First-principles data

r²SCAN predicts that the (1 1 0) surface of W2VGe3Si3 (No. 107) (thickness t = 9.1 Å) has a surface energy of 2.1 J/m². r²SCAN predicts that the (1 0 1) surface of In2MgSe4 (No. 121) (thickness t = 15.5 Å) has a surface energy of 0.5 J/m². SevenNet-l3i5 (machine-learned potential) gives the (0 0 1) surface of Ga4CoCa (No. 51) (thickness t = 20.3 Å) a surface energy of 0.5 J/m². PBEsol predicts that the (1 1 0) surface of NiIrScY (No. 216) (thickness t = 6.9 Å) has a surface energy of 1.5 J/m². MACE-MPA-0 (machine-learned potential) predicts that the (0 1 0) surface of Ga5PAs2Sb2 (No. 8) (thickness t = 4.1 Å) has a surface energy of 0.4 J/m². r²SCAN predicts that the (11-20) surface of Ga2MoTa3C2 (No. 156) (thickness t = 4.6 Å) has a surface energy of 2.6 J/m². LDA predicts that the (1 0 0) surface of AgLaO (No. 129) (thickness t = 6.0 Å) (remark: doubtful: it includes the strain energy of another functional's geometry) has a surface energy of 0.9 J/m². MACE-MPA-0 (machine-learned potential) gives the (10-11) surface of V2S3 (No. 167) (thickness t = 7.0 Å) a surface energy of 0.9 J/m².